rev-vdW-DF2 predicts that the band of the O-H stretch of hydrogen-bonded OH bonded to two Al and Hf (the lower in wavenumber of 2 such; one mode per cell) at the reacting site after the step O-HfCl3* + H2O → O-HfCl2(OH)* + HCl (earlier: HfCl4 binds at O-H and loses Cl as HCl) on hydroxylated α-Al2O3(0001), with 15.3 bridging OH per nm² (1.4 nm² cell) (remark: such values missed their lab check in r2SCAN+rVV10; the product may have lower forms) has a harmonic wavenumber of 3203 cm-1.
r2SCAN+rVV10 predicts that SiMe2(NMe2)2 adsorbed on hydroxylated monoclinic HfO2(-111), with 2.3 terminal OH, 2.3 bridging OH and 2.3 H2O per nm² (coverage 0.76 per nm², intact) has a shortest bond from adsorbate H to surface Hf of 2.43 Å, a shortest hydrogen bond (O-H···N, from the surface's H to the acceptor) of 1.85 Å, a largest change in Si-N bond length on adsorption of 0.038 Å, a largest change in C-N bond length on adsorption of 0.017 Å and a largest change in Si-C bond length on adsorption of -0.014 Å.
r2SCAN on r2SCAN+rVV10 geometries predicts that a C atom (bonded to 2 H, C and Ru) of intact adsorbed RuCpEt(CO)2 on Ru(0001), with a quarter layer of O in hcp hollows (2×2) (coverage 0.99 per nm²) (remark: at best metastable, as a reacted form is lower) has a Bader charge of C (ground state) of -0.16 e, a Bader charge of C (with the core hole, counting its charge) of -1.08 e and an adsorbate's gain of Bader electrons with the core hole (which overstates the charge transfer) of 0.75.
PBE0-D3(BJ)//ωB97X-D3(BJ) gives the gas-phase protolysis Ir(EtCp)(chd) + N2H4 → Ir(NH2NH)(chd) + EtCpH (EtCpH: 1-ethylcyclopentadiene, chd: 1,3-cyclohexadiene) (remark: the same calculation in ωB97M-V missed its lab check on activation energies; the saddle lies below the separated products) an activation enthalpy at 298 K (from separated reactants, singlet path) of 134.9 kJ/mol.
DFT (r2SCAN) predicts that an O atom (bonded to 3 In and 1 Zn; 2.69 Å from the defect) at an O vacancy (charge 0; the missing O was bonded to 3 In and 1 Ga; nearest metals In at 1.7 Å, Ga at 1.8 Å, In at 2.4 Å, In at 2.6 Å and Zn at 3.3 Å) in low-density amorphous InGaZnO₄ (5.53 g/cm³) (remark: such values missed their lab check; a learned potential made the glass; the sign means little, as η is near 1) has a quadrupole coupling C_Q of ¹⁷O of -2.53 MHz and a field-gradient asymmetry η of 0.92.
transition-state theory on optB88-vdW//r2SCAN+rVV10 predicts that acetylacetone (enol) adsorbed on methyl-functionalized amorphous SiO₂ (model of SiOCH) with 2.8 Si-CH₃/nm² and 1.4 OH/nm² (1.45 nm² cell, gas at 10 Pa) (remark: not checked against measurements; one patch of a glass that a learned potential made; the slab may have a lower form) has a log10 of the equilibrium fractional coverage by the intact molecule, ignoring reactions (250 °C) of -4.5.
B2GP-PLYP-D3(BJ)//ωB97X-D3(BJ) gives gaseous ReCl3 (name: rhenium trichloride) an electronic energy of the triplet relative to the quintet of 0.10 eV.
PBE0-D3(BJ) on r2SCAN+rVV10 geometries gives the reaction Si-CH3 + HF → Si-F + CH4 of one molecule with one Si-CH3 bond in hydrogenated amorphous SiC with 42 atomic percent hydrogen (simulated as Si₄₀C₄₄H₆₀) (at one 1.86 Å bond picked as typical, with the attacked Si bonded to 4 C, and the leaving C to 3 H and 1 Si at angles of 107°, 113° and 114° to the bond) (remark: barely checked against measurements; the glass is a bond-switching model; other bonds change too; probably about 0.2 eV too low, to judge by coupled cluster on molecules) a transition-state energy (relative to the free gas and the empty glass) of 1.80 eV and an activation barrier (from the molecule's lowest state beside the bond) of 1.82 eV.
transition-state theory on r2SCAN+rVV10 predicts that the reaction [C5H9O2]* + Ru(EtCp)2 → EtCp* + [C5H9O2]Ru(EtCp) (Ru(EtCp)2 = bis(ethylcyclopentadienyl)ruthenium) at a full inhibitor layer of pivalic acid (bound by tBuCOOH + NH2* → C5H9O2* + NH3; 3.4 per nm²), less one molecule per cell, on amorphous Si₃N₄ with 4.3 NH₂ and 4.3 NH per 100 Å² of surface (1.16 nm² cell, gas at 10 Pa) (remark: not checked against measurements; from a constrained structure, not a true saddle; its edge-sharing tetrahedra may be unusually reactive; one patch of a glass that a learned potential made; the final products' energy is unknown; the slab has a lower form; with estimated vibrations) has a log10 of the net rate per site in s⁻¹, ignoring competing reactions (150 °C) of -67.4, a log10 of the net rate per site in s⁻¹, ignoring competing reactions (250 °C) of -54.8 and a log10 of the net rate per site in s⁻¹, ignoring competing reactions (350 °C) of -46.2.
PBE0-D3(BJ) predicts that the gas-phase reaction ZnCl(OEt) → Zn(OEt) + Cl has a Zn-Cl distance to the leaving ligand in the reactant of 2.067 Å, a total Wiberg-Mayer bond order to the leaving ligand of 0.52, a relaxed force constant of the bond that breaks of 267 N/m, a Bader charge on the leaving ligand in the reactant of -0.57 e and an electronic dissociation energy to unrelaxed fragments of 442 kJ/mol.
hybrid DFT (HSE06) gives the Cl–O complex (Cl(O)–Oᵢ) in m-zirconia (in its lowest form at each charge) (remark: the supercell may bias an open shell's anisotropy; not checked against measurements) a change in formation energy at a hydrostatic volume change of -1.5% (charge -2, Fermi level at the valence band top) of 196 meV, a change in formation energy at a hydrostatic volume change of +1.5% (charge -2, Fermi level at the valence band top) of -153 meV, a change in formation energy at -2% biaxial strain in the (001) plane (charge -2, Fermi level at the valence band top) of 531 meV, a change in formation energy at +2% biaxial strain in the (001) plane (charge -2, Fermi level at the valence band top) of -316 meV, a change in formation energy at -1% strain under uniaxial stress along [100] (charge -2, Fermi level at the valence band top) of 62 meV and a change in formation energy at +1% strain under uniaxial stress along [100] (charge -2, Fermi level at the valence band top) of -52 meV.
rev-vdW-DF2 gives CH₂CHC on the silicon-terminated (021) surface of C49-phase TiSi₂ (lattice parameters a < c < b) a net Bader charge on the adsorbate of -1.79 e, a work function change on adsorption (one adsorbate per 1.36 nm²) of -0.27 eV and a highest harmonic wavenumber of the adsorbate of 3003 cm-1.
DFT (LDA) gives scandium-doped wurtzite GaN (8.33% of cation sites) ((0001) film at -1% biaxial strain, one quasi-random Ga44Sc4N48 cell) (remark: not checked against measurements) an electromechanical coupling kt² of 1.9 %.
hybrid DFT (HSE06) gives a substitutional Sc impurity (Sc(Si)) in diamond cubic silicon (space group No. 227) (charge 0, spin 1/2, about Cs symmetry, nucleus: Si with 3 Si at 2.32 Å and 1 Sc at 2.67 Å, with the most spin) (remark: sensitive to the k-mesh; rough, as it's sensitive to the k-mesh; the isotropic part lacks core polarization) an isotropic ²⁹Si hyperfine coupling a of -78.5 MHz and an axial ²⁹Si hyperfine coupling b (A∥ = a + 2b) of -49.8 MHz.
r2SCAN+rVV10//PBE0-D3(BJ) gives the gas-phase reaction Al(C2H5)2Cp → AlCp + CH3CH2CH2CH3 (remark: not checked against measurements) a reaction enthalpy at 298 K of 32.8 kJ/mol.
HSE06 band edges on the r2SCAN+rVV10 line-up gives a short-circuited CoAl(001)/AlN(0001)/CoAl(001) capacitor with a wurtzite film and Al-terminated electrodes (8 cation planes thick, CsCl-type CoAl strained to fit the film, abrupt single-domain model) (remark: this method missed its lab check) an electron barrier (interface that the polarization points away from) of 1.84 eV, an electron barrier (interface that the polarization points toward) of 3.01 eV, a hole barrier (interface that the polarization points away from) of 3.86 eV and a hole barrier (interface that the polarization points toward) of 2.69 eV.